1. ZnVAlO<sub>4</sub> (Imma, no. 74): AM05 density of states N(E) averaged over approximately E<sub>F</sub> ± 0.4 eV 0.370 states/eV per atom, spin polarisation in the vicinity of the Fermi level 99.68 %, maximum spin magnetic moment on a single atom 1.821 Bohr magnetons
2. Cr<sub>4</sub>VTe<sub>8</sub> (P-3m1, no. 164): DFT-PBEsol density of states N(E) averaged over approximately E<sub>F</sub> ± 0.4 eV 0.589 states/eV per atom, spin polarisation in the vicinity of the Fermi level 65.99 %, maximum spin magnetic moment on a single atom 2.959 Bohr magnetons